According to r2SCAN ΔSCF, Pd on Al's site in wurtzite AlN (P63mc) (charge -3, atom: Al with 4 N at 1.84 to 1.98 Å and 1 Pd at 2.58 Å, 2.6 Å from the defect) (remark: such values missed their lab check, which had only other elements) has an Al 2p core-level shift relative to the perfect crystal of -1.66 eV, an initial-state component of the aluminum 2p XPS chemical shift, referenced to the defect-free host of -1.50 eV and a final-state relaxation contribution to the Al 2p BE shift from the perfect-lattice value of -0.16 eV. According to RPBE ΔSCF on r2SCAN+rVV10 geometries, a Cl atom (bonded to Si, and to Al of the surface; one of 2 alike) of intact adsorbed SiHCl3 on clean Al(111) (surface concentration Γ = 0.91 nm⁻²) (remark: not checked against measurements; partly dissociated, with a bond stretched by over 18%; at best metastable, as a reacted form is lower) has a Cl 2p3/2 BE shift (after adding the work function of the surface without adsorbates, reference: Cl attached to Si in SiHCl3 vapor) of -3.80 eV. According to HSE06-D3(BJ) on r2SCAN+rVV10 geometries, a bilayer of BiTeBr (Te-Bi-Br from the bottom) on BiTeBr (Br-Bi-Te from the bottom) in AcB AcB stacking (stacking notation starts at the bottom, capitals mark anions) (remark: not checked against measurements; sensitive to the layer spacing, which this method didn't relax) has a relative energy with respect to AcB CbA stacking of -37.06 meV per unit cell. At the RPBE on PBEsol geometries level, titanium replacing niobium at the pure edge (1/2)⟨111⟩ dislocation in niobium metal (Nb) (#229) (1/2⟨111⟩(110) slip system, dislocation line along ⟨112⟩, one defect every 8.0 Å along the dislocation) (remark: the same calculation in r2SCAN missed its lab check in other metals) shows a defect–dislocation binding energy, positive for attraction of 0.25 eV. At the HSE level, a S–Mg defect pair (S(O)–Mg(Si)) in alpha-quartz silicon dioxide (charge +1, spin 1/2, about C1 symmetry, nucleus: Mg with 4 O at 1.84 to 2.16 Å, part of the defect, 3.45 Å from the atom with the most spin) (remark: this charge is never the stable one; the isotropic part lacks core polarization) shows a ²⁵Mg principal hyperfine coupling constant of smallest magnitude of 0.43 MHz, a ²⁵Mg A-tensor eigenvalue ranked second by absolute value of 0.72 MHz and a ²⁵Mg principal hyperfine coupling constant of largest magnitude of 0.84 MHz. According to r²SCAN, Sn-for-Cu substitution at the Σ5 (310)[001] STGB of θ-CuAl2 (one solute per 0.91 nm² of boundary area) (remark: not checked against measurements) has a Rice-Wang change in work of separation per solute atom, solute at its most stable site on either fracture surface (negative if embrittling) of -2.28 eV, a ΔW_sep per unit area with the solute on its preferred fracture surface, at the most stable site of -0.40 J/m² and an E_seg^FS (substitutional in bulk CuAl2 → lowest-energy site on either fracture surface, negative = bound) of -2.63 eV. According to r2SCAN ΔSCF, Be on Ga's site next to Sn on Ga's site in wurtzite GaN (P63mc) (charge 0, atom: N with 1 Be at 1.86 Å, 2 Ga at 1.95 Å and 1 Sn at 2.03 Å, 1.9 Å from the defect) (remark: such values missed their lab check) has a N 1s core-level shift relative to the perfect crystal of -0.04 eV, an initial-state component of the nitrogen 1s XPS chemical shift, referenced to the defect-free host of 0.00 eV and a final-state relaxation contribution to the N 1s BE shift from the perfect-lattice value of -0.04 eV. At the r²SCAN level, C solute at the Σ17 (530)[001] symmetrical tilt GB in bcc W (one solute per 0.88 nm² of boundary area) (remark: this method missed its lab check) shows an impurity segregation energy at the preferred site with respect to an interstitial position in bulk W (negative = exothermic) of -2.83 eV. According to RPBE//rev-vdW-DF2, a SiBrI3 surface species on tetragonal MoSi2(110) with Mo and Si in the outermost layer (remark: the same calculation in rev-vdW-DF2 missed its lab check) has an adsorption energy, with more negative values meaning stronger binding of -1.46 eV and a ΔE_f [HBr(g)/SiH4(g)/HI(g)/H2(g) reference] of -3.85 eV. At the r2SCAN on r2SCAN+rVV10 geometries level, the reaction C=C + HBr → C(Br)-CH of one molecule with one C=C bond in hydrogenated amorphous carbon (a-C:H) with 36% H (modelled as C96H54) (at one 1.34 Å bond picked for a low transition state, with the attacked C bonded to 3 C, and the double bond's other C to 1 H and 2 C at angles of 119° and 126° to the bond) (remark: the same calculation in r2SCAN+rVV10 missed its lab check on reaction energies; the glass is a bond-switching model) shows a ΔE_rxn (vs. free molecule + empty glass, negative = favourable) of -0.26 eV. According to r2SCAN+rVV10, a ferroelectric Pca2_1 ZrO2(001) film sandwiched between Mo(110) electrodes under short-circuit conditions (8 cation planes thick, bcc Mo strained to fit the film, abrupt single-domain model, polarization counted from cubic fluorite, with 1/2 O added and 1/2 H added for each outermost cation at its top interface, polarized toward the top interface, at the interface that the polarization points toward) (remark: not checked against measurements) has a maximum height of the film's O atoms above its outermost cation plane of 1.36 angstrom. At the HSE level, Mg on Si's site next to interstitial O in 4H-SiC (P63mc) (4H polytype, charge +1, spin 1/2, on the quasi-cubic site of Si, about C1 symmetry, nucleus: O with 1 C at 1.31 Å, 1 Si at 1.70 Å and 1 Mg at 1.99 Å, part of the defect, 2.96 Å from the atom with the most spin) (remark: rough, as it's sensitive to the k-mesh) shows a ¹⁷O HFC principal value A_ii (lowest in magnitude) of -0.73 MHz, a ¹⁷O A-tensor eigenvalue of intermediate magnitude of 1.39 MHz, a largest-magnitude principal value of the ¹⁷O hyperfine tensor of -3.03 MHz and an A_iso^core(¹⁷O) of 0.10 MHz.